DFT results

Compound	System	Theory	Zero-point correction to the adsorption energy before reaction [eV]
Si(100)-(2×1), with one H on each dimer atom	etch step (*Si)2SiCl2 + HCl(g) → (*Si)SiCl3 + *SiH (HCl breaking the Si-Si back bond; once the site has reacted with 1 HCl), 1.18 nm² cell	r2SCAN+rVV10	0.03